DFT results

wurtzite CoO(0001) with 5.7 bridging OH per nm² (a model of cobalt's native oxide), reaction OH* + aniline → NHPh* + H2O, 1.40 nm² cell by rev-vdW-DF2//r2SCAN+rVV10 (remark: r2SCAN+rVV10 missed its lab check on barriers; includes a rearrangement of the surface; this method nearly closes the oxide's gap) → activation barrier (from the adsorbed state) 0.70 eV
vacuum-separated ZrO<sub>2</sub> (010) slab containing 4 cation planes and constructed from the antipolar orthorhombic structure (space group Pbca), Miller indices referred to a 10.1 × 5.3 × 5.1 Å cell, clean surface by r2SCAN+rVV10 (remark: not checked against measurements) → mean bond length in cation layer 1 (counted from the surface, mean of both faces) 2.064 Å, mean bond length in cation layer 2 (counted from the surface, mean of both faces) 2.138 Å
Si(110), with one H on each top Si atom, O atom (in C5H9O2; bonded to H and C; donating an H bond to O) of reacted acetylacetone (enol) (turned into C5H9O2 (with H from the slab, on Si)), coverage 0.80 per nm² by r2SCAN ΔSCF on r2SCAN+rVV10 geometries (remark: other products may be lower) → core-level O 1s binding energy (from the vacuum level of the adsorbate-free surface, calibrated to one measured line) 537.77 eV
amorphous multicomponent oxide with In, Ga and Zn cations in a mole ratio of 2:3:1, In atom (neighbours O at 2.10, 2.11, 2.15, 2.25, 2.29 and 2.63 Å; nearest metal Ga at 3.12 Å; 4.17 Å from the defect) at an O vacancy (charge +1; the missing O was bonded to 2 In and 1 Ga; nearest metals In at 1.7 Å, Ga at 1.8 Å, In at 2.5 Å, Ga at 2.9 Å and Zn at 3.0 Å) by LAK on r2SCAN geometries (remark: a learned potential made the glass; this form is never the stable one in HSE06) → net s spin on the atom (in its PAW sphere) 0.003 electrons, net p spin on the atom (in its PAW sphere) 0.003 electrons, net d spin on the atom (in its PAW sphere) 0.001 electrons
SiH4 adsorbed on Si-terminated NiSi2(111) by rev-vdW-DF2 → Si-H bond length within the adsorbate 1.49 Å
3C-SiC:Ga (F-43m, [Ga] = 3.0×10²¹ cm⁻³, 6.25% of Si sites), neutral dopants arranged periodically, fixed undoped r2SCAN cell, without spin-orbit interaction by LAK on r2SCAN geometries (remark: not checked against measurements) → dopant scattering potential for holes (rms matrix element times cell volume, between states 1.02 Å⁻¹ apart and 0.17 eV from the band edge) 59 eV Å³
clean molybdenum (110) surface, ordered monolayer of the phosphonic acid C8H19O3P (R-PO(OH)2 → RPO3* + H2, R = octyl) by BEEF-vdW on rev-vdW-DF2 geometries (remark: not checked against measurements; a small difference, which magnifies errors) → reaction energy per added molecule (on going from 3.58 to 4.09 per nm², negative if favourable) -2.8 eV, reaction energy per added molecule (on going from 4.09 to 4.77 per nm², negative if favourable) -2.0 eV
gas-phase reaction Ti(NMe2)3(hfac) → Ti(NMe2)3 + hfac, hfac: hexafluoroacetylacetonato by PBE0-D3(BJ) (remark: not checked against measurements) → bond dissociation enthalpy at 298 K 452.2 kJ/mol, reaction entropy at 298 K and 1 bar 223 J/(mol K)
gas-phase dissociation Ge(OMe)4 → Ge(OMe)3 + OCH3 by ωB97M-V//ωB97X-D3(BJ) (remark: not checked against measurements) → bond dissociation energy at 0 K 3.81 eV
Cu_Si in NiSi(010) (Ni/Si-terminated, site depth 1.6 Å), axes chosen so that b < a < c by RPBE on rescaled rev-vdW-DF2 geometries (remark: the same calculation in rev-vdW-DF2 missed its lab check on pure metals) → substitution energy (Cu taken from solid Cu, Si returned to solid Si) 1.15 eV, segregation energy (from the like site 5.0 Å deep, negative if this site is favored) -0.03 eV
gas-phase dissociative ionization e⁻ + TaCl(OEt) → Ta(OEt) + Cl⁺ + 2 e⁻ by r2SCAN-D4//ωB97X-D3(BJ) (remark: not checked against measurements; a ground state's spin is unsure) → thermochemical threshold energy at 0 K 18.74 eV
thermal ALD of RhSi on Si-terminated MnP-type RhSi(011) (axes b < a < c) from Rh(acac)3, then SiCl4, then H2, doses: 10 Pa for 2 s then 100 Pa for 10 s then 100 Pa for 10 s, with 5 s purges, acac: acetylacetonate by a mean-field microkinetic model on r2SCAN+rVV10//rev-vdW-DF2 (worse than guessing on published processes) (remark: this model missed its lab check; growth from the precursor alone may be false; the model has no sink for the precursor's carbon, so any that stays limits growth; no growth of RhSi, with solid C favoured; that may be false, as this functional puts deposition too far uphill; not yet steady) → net Rh growth per cycle (100 °C) 0.00 atoms/nm², net Si growth per cycle (100 °C) 0.00 atoms/nm²
interstitial N at the coincidence interface of C54 TiSi2(001) with Si-terminated 3C-SiC(111), most stable interstitial site, one solute atom per 0.59 nm², matched at 3:7 surface cells, rotated by 10.7°, SiC strained by 1.6% and 1%, with a the shortest axis and c the longest by DFT (r2SCAN) (remark: not checked against measurements; an idealized interface, with no sites tried inside the SiC) → segregation energy from an interstitial site in bulk TiSi2 (negative if bound) -2.58 eV
the aqueous oxidation of the Ge-Si bond of GeH2(SiH3)-SiH3 (a cluster model of SiGe) by H2O2 with F⁻, 3 further explicit waters, etchant at 1 mol/L, its parts already together, multistep oxidation by LC-ωPBE-D3(BJ)/SMD//B3LYP-D4 (remark: this method missed its lab check) → Gibbs energy of the reactant complex relative to the separated reactants (25 °C) 24.0 kJ/mol, Gibbs energy of the first transition state relative to the separated reactants (Si-F forms, 25 °C) 49.6 kJ/mol, Gibbs energy of the first intermediate relative to the separated reactants (with the bond whole, 25 °C) 50.5 kJ/mol, Gibbs energy of the second transition state relative to the separated reactants (Ge-Si breaks, 25 °C) 76.0 kJ/mol, Gibbs energy of the second intermediate relative to the separated reactants (with the bond broken and nothing in its place, 25 °C) 72.6 kJ/mol, Gibbs energy of the third intermediate relative to the separated reactants (with the bond broken and nothing in its place, 25 °C) 69.2 kJ/mol
pristine Co(0001), reaction [C2H3O2]* + MoO2Cl2 → Cl* + [C2H3O2]MoO2Cl* at a full inhibitor layer of acetic acid (bound by AcOH → C2H3O2* + ½ H2; 6.8 per nm²), 10 Pa gas pressure, 1.47 nm² cell by transition-state theory on r2SCAN+rVV10 (remark: not checked against measurements; no saddle was found; the adsorbed precursor is ionized, so this holds only at about one per cell; the product can fall back, so it assumes a further step that takes 1 s; the products lie above the transition state; with estimated vibrations) → log10 of the net rate per site in s⁻¹, ignoring competing reactions (250 °C) -9.3, log10 of the net rate per site in s⁻¹, ignoring competing reactions (400 °C) -10.2, log10 of the net rate per site in s⁻¹, ignoring competing reactions (550 °C) -10.8
reaction 7/4 TiI4(g) + 1/2 Si2Cl6(g) + 7/2 H2(g) → TiSi(s) + 3/4 TiCl4(g) + 7 HI(g) by ωB97M-V with measured sublimation enthalpies and rev-vdW-DF2's formation energy of the solid (remark: this method missed its lab check) → reaction enthalpy at 298 K 3.21 eV
a free-standing (11-20) film of 4 cation layers cut from α (corundum, R-3c) Ga2O3, indexed on a 5.0 × 5.0 × 13.4 Å cell, bare by r2SCAN+rVV10 (remark: not checked against measurements; it may have no barrier to the lower form; only metastable) → mean bond length of O bound to 2 cations (at the face with the higher vacuum level) 1.81 Å, mean Bader charge of O bound to 2 cations (at the face with the higher vacuum level) -1.23 e, mean bond length of O bound to 3 cations (at the face with the higher vacuum level) 1.94 Å, mean Bader charge of O bound to 3 cations (at the face with the higher vacuum level) -1.25 e, mean bond length of O bound to 4 cations (at the face with the higher vacuum level) 2.06 Å, mean Bader charge of O bound to 4 cations (at the face with the higher vacuum level) -1.30 e
a-SiO<sub>2</sub> with an OH site density of 4.1 sites/nm², tris(dimethylamino)silane adsorbed on a full inhibitor layer of (dimethylamino)trimethylsilane (bound by SiMe3(NMe2) + H* → SiC3H9* + C2H7N; 2.8 per nm²), less one molecule per cell,, lateral cell area: 1.45 nm² by HSE06-D3(BJ)//r2SCAN+rVV10 (remark: not checked against measurements; one patch of a glass that a learned potential made; the slab has a lower form) → molecular adsorption energy (negative if bound) -0.76 eV
substitutional N on the O site in amorphous In-Ga-O (In:Ga = 2:1), nearest neighbors of the original O atom: Ga (1.85 Å), In (2.17 Å), In (2.18 Å), Ga (2.23 Å) by hybrid DFT (HSE06) (remark: a learned potential made the glass; not checked against measurements, and a related check on crystals missed; a single hole may be bound too weakly; one site in one model) → effective correlation energy U -0.30 eV
MgO (magnesia) in #225, Ni<sub>Mg</sub>, charge state +2, free-carrier scattering neglected by r2SCAN + T-matrix and Boltzmann transport (remark: this method missed its lab check on dopants that give free carriers; the defect's scattering is probably a little low) → lattice thermal conductivity at 300 K (1e17 defects/cm³) 53.8 W/(m K), lattice thermal conductivity at 300 K (1e18 defects/cm³) 53.6 W/(m K), lattice thermal conductivity at 300 K (1e19 defects/cm³) 52.3 W/(m K), lattice thermal conductivity at 300 K (1e20 defects/cm³) 44.0 W/(m K), lattice thermal conductivity at 300 K (1e21 defects/cm³) 25.4 W/(m K)
a-SiC:H with 42 at.% H (modeled as Si<sub>40</sub>C<sub>44</sub>H<sub>60</sub>), one HF molecule, most stable site in a single supercell, center 2.23 Å from the nearest unperturbed host atom, shortest guest–host distance d(H–H) = 1.45 Å by PBE0-D3(BJ) on r2SCAN+rVV10 geometries (remark: not checked against measurements; the glass is a bond-switching model) → solution energy (from the free gas, negative if bound) -0.36 eV
interstitial O in amorphous InGaZnO4 (cooled at 270 K/ps), at a site where it rests at charge 0 as a peroxide ion, with O bonded to Zn at 2.00 Å, In at 2.07 Å, Ga at 2.30 Å, and O bonded to Ga at 1.95 Å, In at 2.31 Å, In at 2.56 Å by DD-PBE0 (remark: a learned potential made the glass; not checked against measurements, and a related check on crystals missed; one site in one model; includes a lasting rearrangement of the glass) → transition level below conduction band (0/-2) 1.41 eV, transition level above valence band (0/-2) 2.17 eV
PtHg in P4/mmm, r2SCAN structure by PBEsol + Boltzmann transport with a constant mean free path (remark: not checked against measurements) → transverse orbital magnetoresistance Δρ/ρ (averaged over three axes, with field times mean free path at 100 T nm) 0.49 %, transverse orbital magnetoresistance Δρ/ρ (averaged over three axes, with field times mean free path at 1000 T nm) 16 %, longitudinal orbital magnetoresistance Δρ/ρ (averaged over three axes, with field times mean free path at 100 T nm) 0.092 %, longitudinal orbital magnetoresistance Δρ/ρ (averaged over three axes, with field times mean free path at 1000 T nm) 1.8 %
InGaZnO<sub>4</sub> (space group R3m) doped with 3.1×10²¹ cm⁻³ Ta on 25% of the In sites, host crystal with unmixed Ga and Zn layers at its undoped r2SCAN lattice constants, regularly spaced neutral dopants, without spin-orbit effects by HSE06 on r2SCAN geometries (remark: not checked against measurements) → computed band gap of the undoped host 2.996 eV